First-principles data

## monoclinic Ga2O3, Hf_Ga center, octahedral Ga site, +1 charge state, free-carrier scattering neglected, defect concentration 1×10²⁰ cm⁻³
r²SCAN + T-matrix and Boltzmann transport results
remark: this method missed its lab check on dopants that give free carriers; the defect's scattering is probably a little low
mean inverse phonon lifetime at 1.5 THz from defect-induced force-constant changes alone: 0.47 ns⁻¹
mean inverse phonon lifetime at 2 THz from defect-induced force-constant changes alone: 2.3 ns⁻¹
mean inverse phonon lifetime at 3 THz from defect-induced force-constant changes alone: 27 ns⁻¹
mean inverse phonon lifetime at 4 THz from defect-induced force-constant changes alone: 52 ns⁻¹
mean inverse phonon lifetime at 6 THz from defect-induced force-constant changes alone: 33 ns⁻¹

## zincblende Ge0.5Si0.5, Mn_Si center, ordered supercell, q = 0, 3 unpaired spins, defect density 1e20 cm⁻³
r²SCAN + T-matrix and Boltzmann transport results
remark: this method missed its lab check; leaves out scattering by the defect's spin or reorientation; rough, as its electronic state depends on the k-points; the real, disordered material conducts heat much less well; sensitive to a small gap between the defect's levels
mean inverse phonon lifetime at 0.5 THz from defect-induced force-constant changes alone: 0.19 ns⁻¹
mean inverse phonon lifetime at 1 THz from defect-induced force-constant changes alone: 4.6 ns⁻¹
mean inverse phonon lifetime at 1.5 THz from defect-induced force-constant changes alone: 71 ns⁻¹
mean inverse phonon lifetime at 2 THz from defect-induced force-constant changes alone: 230 ns⁻¹
mean inverse phonon lifetime at 3 THz from defect-induced force-constant changes alone: 110 ns⁻¹
mean inverse phonon lifetime at 4 THz from defect-induced force-constant changes alone: 87 ns⁻¹

## zincblende InP, Bi_In center, charge state 0, 1×10²⁰ defects per cm³
HSE06 (partly with r²SCAN force constants) + T-matrix and Boltzmann transport results
remark: the same calculation in r2SCAN missed its lab check; from a small supercell, whose images affect the defect strongly
mean inverse phonon lifetime at 0.5 THz from defect-induced force-constant changes alone: 0.25 ns⁻¹
mean inverse phonon lifetime at 1 THz from defect-induced force-constant changes alone: 6.6 ns⁻¹
mean inverse phonon lifetime at 1.5 THz from defect-induced force-constant changes alone: 83 ns⁻¹
mean inverse phonon lifetime at 2 THz from defect-induced force-constant changes alone: 52 ns⁻¹
mean inverse phonon lifetime at 3 THz from defect-induced force-constant changes alone: 16 ns⁻¹

## IGZO (ZnInGaO₄) (#160), B substituting for Zn, ordered cell, defect charge +1, defect density 1e20 cm⁻³, scattering by free carriers not included
HSE06 (partly with r²SCAN force constants) + T-matrix and Boltzmann transport results
remark: the same calculation in r2SCAN missed its lab check on dopants that give free carriers; the defect's scattering is probably a little low; the real, disordered material conducts heat much less well
mean inverse phonon lifetime at 0.5 THz from defect-induced force-constant changes alone: 0.050 ns⁻¹
mean inverse phonon lifetime at 1 THz from defect-induced force-constant changes alone: 1.1 ns⁻¹
mean inverse phonon lifetime at 1.5 THz from defect-induced force-constant changes alone: 9.4 ns⁻¹
mean inverse phonon lifetime at 2 THz from defect-induced force-constant changes alone: 110 ns⁻¹
mean inverse phonon lifetime at 3 THz from defect-induced force-constant changes alone: 75 ns⁻¹
mean inverse phonon lifetime at 4 THz from defect-induced force-constant changes alone: 92 ns⁻¹

## rutile SnO2, Al_Sn center, 1E20 defects/cc, defect charge -1, free-carrier scattering off
HSE06 (partly with r²SCAN force constants) + T-matrix and Boltzmann transport results
remark: the same calculation in r2SCAN missed its lab check on dopants that give free carriers; the defect's scattering is probably a little low
mean inverse phonon lifetime at 1.5 THz from defect-induced force-constant changes alone: 0.41 ns⁻¹
mean inverse phonon lifetime at 2 THz from defect-induced force-constant changes alone: 1.3 ns⁻¹
mean inverse phonon lifetime at 3 THz from defect-induced force-constant changes alone: 9.7 ns⁻¹
mean inverse phonon lifetime at 4 THz from defect-induced force-constant changes alone: 38 ns⁻¹
mean inverse phonon lifetime at 6 THz from defect-induced force-constant changes alone: 44 ns⁻¹
mean inverse phonon lifetime at 8 THz from defect-induced force-constant changes alone: 83 ns⁻¹

## 3C-GaP, Ta_Ga center, neutral defect with 2 unpaired electrons, concentration 1 × 10²⁰ cm⁻³
PBEsol (partly with r²SCAN force constants) + T-matrix and Boltzmann transport results
remark: the same calculation in r2SCAN missed its lab check; leaves out scattering by the defect's spin or reorientation; from a small supercell, whose images affect the defect strongly
mean inverse phonon lifetime at 0.5 THz from defect-induced force-constant changes alone: 0.013 ns⁻¹
mean inverse phonon lifetime at 1 THz from defect-induced force-constant changes alone: 0.24 ns⁻¹
mean inverse phonon lifetime at 1.5 THz from defect-induced force-constant changes alone: 1.6 ns⁻¹
mean inverse phonon lifetime at 2 THz from defect-induced force-constant changes alone: 9.0 ns⁻¹
mean inverse phonon lifetime at 3 THz from defect-induced force-constant changes alone: 35 ns⁻¹

## wurtzite ZnO (P6_3mc), Na_Zn center, 1E20 defects/cc, defect charge -1, free-carrier scattering off
PBEsol (partly with r²SCAN force constants) + T-matrix and Boltzmann transport results
remark: the same calculation in r2SCAN missed its lab check on dopants that give free carriers; the defect's scattering is probably a little low
mean inverse phonon lifetime at 1.5 THz from defect-induced force-constant changes alone: 2.2 ns⁻¹
mean inverse phonon lifetime at 2 THz from defect-induced force-constant changes alone: 12 ns⁻¹
mean inverse phonon lifetime at 3 THz from defect-induced force-constant changes alone: 30 ns⁻¹
mean inverse phonon lifetime at 4 THz from defect-induced force-constant changes alone: 20 ns⁻¹

## BN (F-43m), interstitial Fe, charge +2, no free-carrier scattering, 1e20 defects/cm³
HSE06 (partly with r²SCAN force constants) + T-matrix and Boltzmann transport results
remark: the same calculation in r2SCAN missed its lab check on dopants that give free carriers; the defect's scattering is probably a little low; from a small supercell, whose images affect the defect strongly; rough, as a distortion around the defect is nearly unstable
mean inverse phonon lifetime at 3 THz from defect-induced force-constant changes alone: 68 ns⁻¹
mean inverse phonon lifetime at 4 THz from defect-induced force-constant changes alone: 1200 ns⁻¹
mean inverse phonon lifetime at 6 THz from defect-induced force-constant changes alone: 340 ns⁻¹
mean inverse phonon lifetime at 8 THz from defect-induced force-constant changes alone: 39 ns⁻¹
mean inverse phonon lifetime at 12 THz from defect-induced force-constant changes alone: 150 ns⁻¹
mean inverse phonon lifetime at 16 THz from defect-induced force-constant changes alone: 140 ns⁻¹

## rocksalt MgO, Mn_Mg center, 1 × 10^20 defects per cm^3, each with charge +2 and 3 unpaired electrons, no phonon scattering by free carriers
PBEsol (partly with r²SCAN force constants) + T-matrix and Boltzmann transport results
remark: the same calculation in r2SCAN missed its lab check on dopants that give free carriers; the defect's scattering is probably a little low; leaves out scattering by the defect's spin or reorientation
mean inverse phonon lifetime at 2 THz from defect-induced force-constant changes alone: 0.11 ns⁻¹
mean inverse phonon lifetime at 3 THz from defect-induced force-constant changes alone: 0.50 ns⁻¹
mean inverse phonon lifetime at 4 THz from defect-induced force-constant changes alone: 1.6 ns⁻¹
mean inverse phonon lifetime at 6 THz from defect-induced force-constant changes alone: 25 ns⁻¹
mean inverse phonon lifetime at 8 THz from defect-induced force-constant changes alone: 80 ns⁻¹
mean inverse phonon lifetime at 12 THz from defect-induced force-constant changes alone: 150 ns⁻¹

## diamond (C), Fe_i center, defect charge +1, spin moment 1 μ_B, 1×10²⁰ defects per cm³, phonon-electron scattering not included
r²SCAN + T-matrix and Boltzmann transport results
remark: this method missed its lab check on dopants that give free carriers; leaves out scattering by the defect's spin or reorientation
mean inverse phonon lifetime at 4 THz from defect-induced force-constant changes alone: 1.8 ns⁻¹
mean inverse phonon lifetime at 6 THz from defect-induced force-constant changes alone: 12 ns⁻¹
mean inverse phonon lifetime at 8 THz from defect-induced force-constant changes alone: 55 ns⁻¹
mean inverse phonon lifetime at 12 THz from defect-induced force-constant changes alone: 270 ns⁻¹
mean inverse phonon lifetime at 16 THz from defect-induced force-constant changes alone: 220 ns⁻¹
mean inverse phonon lifetime at 24 THz from defect-induced force-constant changes alone: 210 ns⁻¹

## corundum (Al2O3), N_O center, 1E20 defects/cm3 of charge +5, N shifted off its lattice site (interstitial-like, adjacent vacancy), phonon scattering by carriers not included
r²SCAN + T-matrix and Boltzmann transport results
remark: this method missed its lab check on dopants that give free carriers; the defect's scattering is probably a little low
mean inverse phonon lifetime at 2 THz from defect-induced force-constant changes alone: 3.4 ns⁻¹
mean inverse phonon lifetime at 3 THz from defect-induced force-constant changes alone: 18 ns⁻¹
mean inverse phonon lifetime at 4 THz from defect-induced force-constant changes alone: 81 ns⁻¹
mean inverse phonon lifetime at 6 THz from defect-induced force-constant changes alone: 370 ns⁻¹
mean inverse phonon lifetime at 8 THz from defect-induced force-constant changes alone: 350 ns⁻¹
mean inverse phonon lifetime at 12 THz from defect-induced force-constant changes alone: 330 ns⁻¹

## zincblende BAs, S_As center, 1E20 defects/cc, defect charge +1, free-carrier scattering off
HSE06 (partly with r²SCAN force constants) + T-matrix and Boltzmann transport results
remark: the same calculation in r2SCAN missed its lab check on dopants that give free carriers
mean inverse phonon lifetime at 1.5 THz from defect-induced force-constant changes alone: 0.0081 ns⁻¹
mean inverse phonon lifetime at 2 THz from defect-induced force-constant changes alone: 0.024 ns⁻¹
mean inverse phonon lifetime at 3 THz from defect-induced force-constant changes alone: 0.11 ns⁻¹
mean inverse phonon lifetime at 4 THz from defect-induced force-constant changes alone: 0.53 ns⁻¹
mean inverse phonon lifetime at 6 THz from defect-induced force-constant changes alone: 4.4 ns⁻¹
mean inverse phonon lifetime at 8 THz from defect-induced force-constant changes alone: 25 ns⁻¹

## zincblende SiC, Sr_C center, 1E20 defects/cc, defect charge +4, free-carrier scattering off
PBEsol (partly with r²SCAN force constants) + T-matrix and Boltzmann transport results
remark: the same calculation in r2SCAN missed its lab check on dopants that give free carriers; the defect's scattering is probably a little low; from a small supercell, whose images affect the defect strongly; rough, as an atom is too loosely held to be harmonic
mean inverse phonon lifetime at 2 THz from defect-induced force-constant changes alone: 540 ns⁻¹
mean inverse phonon lifetime at 3 THz from defect-induced force-constant changes alone: 7.6 ns⁻¹
mean inverse phonon lifetime at 4 THz from defect-induced force-constant changes alone: 11 ns⁻¹
mean inverse phonon lifetime at 6 THz from defect-induced force-constant changes alone: 50 ns⁻¹
mean inverse phonon lifetime at 8 THz from defect-induced force-constant changes alone: 190 ns⁻¹
mean inverse phonon lifetime at 12 THz from defect-induced force-constant changes alone: 200 ns⁻¹

## bixbyite In2O3 (Ia-3), B_In center, In site with C2 symmetry, neutral charge state, off-site B resembling an interstitial-vacancy pair, defect concentration 1×10²⁰ cm⁻³
HSE06 (partly with r²SCAN force constants) + T-matrix and Boltzmann transport results
remark: the same calculation in r2SCAN missed its lab check
mean inverse phonon lifetime at 0.5 THz from defect-induced force-constant changes alone: 0.19 ns⁻¹
mean inverse phonon lifetime at 1 THz from defect-induced force-constant changes alone: 3.8 ns⁻¹
mean inverse phonon lifetime at 1.5 THz from defect-induced force-constant changes alone: 38 ns⁻¹
mean inverse phonon lifetime at 2 THz from defect-induced force-constant changes alone: 120 ns⁻¹
mean inverse phonon lifetime at 3 THz from defect-induced force-constant changes alone: 140 ns⁻¹
mean inverse phonon lifetime at 4 THz from defect-induced force-constant changes alone: 130 ns⁻¹

## beta-Si3N4, Se_N center, site: N 2c (3-fold axis), charge state: +1, 1E20 defects/cc, w/o free-carrier scattering
PBEsol (partly with r²SCAN force constants) + T-matrix and Boltzmann transport results
remark: the same calculation in r2SCAN missed its lab check on dopants that give free carriers; the defect's scattering is probably a little low; this method makes the pure crystal's conductivity far too high
mean inverse phonon lifetime at 2 THz from defect-induced force-constant changes alone: 0.32 ns⁻¹
mean inverse phonon lifetime at 3 THz from defect-induced force-constant changes alone: 2.9 ns⁻¹
mean inverse phonon lifetime at 4 THz from defect-induced force-constant changes alone: 6.5 ns⁻¹
mean inverse phonon lifetime at 6 THz from defect-induced force-constant changes alone: 130 ns⁻¹
mean inverse phonon lifetime at 8 THz from defect-induced force-constant changes alone: 110 ns⁻¹
mean inverse phonon lifetime at 12 THz from defect-induced force-constant changes alone: 97 ns⁻¹

## cubic GaAs, Ni_Ga center, 1 × 10^20 defects per cm^3, each with charge -1 and 2 unpaired electrons, no phonon scattering by free carriers
PBEsol (partly with r²SCAN force constants) + T-matrix and Boltzmann transport results
remark: the same calculation in r2SCAN missed its lab check on dopants that give free carriers; the defect's scattering is probably a little low; leaves out scattering by the defect's spin or reorientation; from a small supercell, whose images affect the defect strongly; sensitive to a small gap between the defect's levels
mean inverse phonon lifetime at 0.5 THz from defect-induced force-constant changes alone: 0.53 ns⁻¹
mean inverse phonon lifetime at 1 THz from defect-induced force-constant changes alone: 49 ns⁻¹
mean inverse phonon lifetime at 1.5 THz from defect-induced force-constant changes alone: 85 ns⁻¹
mean inverse phonon lifetime at 2 THz from defect-induced force-constant changes alone: 39 ns⁻¹
mean inverse phonon lifetime at 3 THz from defect-induced force-constant changes alone: 32 ns⁻¹
mean inverse phonon lifetime at 4 THz from defect-induced force-constant changes alone: 5.1 ns⁻¹